Calculated properties

## Ti6CoP2 (P-62m)
DFT (r2SCAN) results
formation energy: -0.84 eV per atom

## Ga4CuNi3Ca2 (P-4m2, No. 115)
DFT (r2SCAN) results
formation energy: -0.41 eV per atom

## Ca3CuAu (C2/m)
DFT (r2SCAN) results
formation energy: -0.38 eV per atom

## Pr4Si2O7Se3 (I4_1/amd, No. 141)
DFT (r2SCAN) results
formation energy: -3.08 eV per atom